Calculated properties

At the HSE06 hybrid DFT level, MnFe3Ni6 [P2_1/m] shows a density of states within about 0.4 eV of the Fermi level of 0.227 states/eV per atom, a spin polarisation near the Fermi level of -14.25 % and a largest spin moment on one atom of 3.922 μB.
At the SCAN+rVV10 level, a neutral B interstitial in Ba3Zn4Ge2 [C2/m] (27-atom cell) shows a density of states within about 0.4 eV of the Fermi level of 0.514 states/eV per atom.
At the DFT (PBEsol) level, a neutral Si vacancy (next to 2 Hf, 9 Si and 3 Ti) in Hf2TiNbSi8 [C222] (36-atom cell) shows a density of states within about 0.4 eV of the Fermi level of 0.372 states/eV per atom.
According to SCAN, a neutral Zr vacancy in Zr3Ti3GeSi2 [P31m] (27-atom cell) has a density of states within about 0.4 eV of the Fermi level of 0.784 states/eV per atom.
According to r2SCAN+D3(BJ), Ag substituting for Mg in Ba2MgGa7 [P-4m2] (1 in 4) has a density of states within about 0.4 eV of the Fermi level of 0.284 states/eV per atom.
According to DFT (PBEsol), a neutral Si-on-Li antisite defect (SiLi) in Li2IrSi3 [P6_3/mmc] (periodic cell with 36 atoms) has a density of states within about 0.4 eV of the Fermi level of 0.206 states/eV per atom.
According to WC, Cd substituting for Li (CdLi) in LiNi2P2 [I4/mmm] (sublattice concentration 1/5) has a density of states within about 0.4 eV of the Fermi level of 0.495 states/eV per atom.
At the r2SCAN meta-GGA level, Ni substituting for Pt (NiPt) (5-fold site) in SrPt3Ga4 [P4/mmm] (Ni doping level: 8.33%) shows a density of states within about 0.4 eV of the Fermi level of 0.399 states/eV per atom.
At the DFT (PBEsol) level, a neutral Re-on-W antisite defect (ReW) in W2ReO9 [Cmmm] (periodic cell with 24 atoms) shows a density of states within about 0.4 eV of the Fermi level of 0.267 states/eV per atom.
At the LAK level, Sr substituting for La (site 1 of 2) in CaLa2Ir [R3m] (1 in 14) shows a density of states within about 0.4 eV of the Fermi level of 0.895 states/eV per atom.
At the DFT (PBEsol) level, Y3Zn [P4/mmm] shows a density of states within about 0.4 eV of the Fermi level of 1.233 states/eV per atom.
At the HSEsol level, a neutral Pd-on-Ga antisite defect (PdGa) in Ba2RhPdGa [P4/nmm] (periodic cell with 30 atoms) shows a density of states within about 0.4 eV of the Fermi level of 0.400 states/eV per atom.
According to DFT-LDA, rutile VO2 has a density of states within about 0.4 eV of the Fermi level of 0.590 states/eV per atom, a spin polarisation near the Fermi level of 66.38 % and a largest spin moment on one atom of 1.093 μB.
At the vdW-DF-C09 level, Ti2AlC [R-3m] shows a density of states within about 0.4 eV of the Fermi level of 0.444 states/eV per atom.
At the optB88-vdW level, Lu substituting for In in InTe [Fm-3m] (1 in 16) shows a density of states within about 0.4 eV of the Fermi level of 0.475 states/eV per atom.
At the TM level, a neutral O interstitial defect (O_{i}) in Ca2Pd6Sn [P-3] (periodic cell with 27 atoms) shows a density of states within about 0.4 eV of the Fermi level of 0.454 states/eV per atom.
At the r2SCAN meta-GGA level, Ta5Ru [P4/mmm] shows a density of states within about 0.4 eV of the Fermi level of 0.724 states/eV per atom.
According to rev-vdW-DF2, a neutral Ta interstitial (Ta_{i}) in TaSnPt2Se8 [Pm] (periodic cell with 24 atoms) has a density of states within about 0.4 eV of the Fermi level of 0.372 states/eV per atom.
According to HSEsol, La2VPt3Si4 [P-4m2] has a density of states within about 0.4 eV of the Fermi level of 0.341 states/eV per atom, a spin polarisation near the Fermi level of -5.36 % and a largest spin moment on one atom of 2.303 μB.
At the r2SCAN+SOC level, Sn substituting for Al (SnAl) (8-fold site) in NbRh2Al3 [P4/mmm] (sublattice concentration 1/12) shows a density of states within about 0.4 eV of the Fermi level of 0.426 states/eV per atom.
According to r2SCAN+D3(BJ), Rh substituting for Pt (RhPt) in TiPtSe3Te [P3m1] (sublattice concentration 1/4) has a density of states within about 0.4 eV of the Fermi level of 0.473 states/eV per atom.
At the DFT-LDA level, Mn2Zn5Ga [Pbam] shows a density of states within about 0.4 eV of the Fermi level of 0.507 states/eV per atom, a spin polarisation near the Fermi level of -8.39 % and a largest spin moment on one atom of 2.560 μB.
According to DFT (PBEsol), Ge substituting for Ga (GeGa) in Mg9InGa2 [P4/mmm] (sublattice concentration 1/8) has a density of states within about 0.4 eV of the Fermi level of 0.393 states/eV per atom.
At the DFT (PBEsol) level, Rh substituting for Si in Hf3Si2 [P4/mbm] (1 in 12) shows a density of states within about 0.4 eV of the Fermi level of 0.704 states/eV per atom.